Computed values

[HSE06 on r²SCAN geometries] amorphous form of InGaZnO₄, In atom (bonded to 5 O; 2.56 Å from the defect) at interstitial H (charge +1; as a hydroxyl; nearest metals Ga at 2.6 Å, In at 2.6 Å, Zn at 2.6 Å, Zn at 2.9 Å and Ga at 3.2 Å) (remark: such values missed their lab check, which had only other elements; a learned potential made the glass; includes a lasting rearrangement of the glass): nuclear quadrupole interaction constant C_Q(¹¹⁵In) = 204 MHz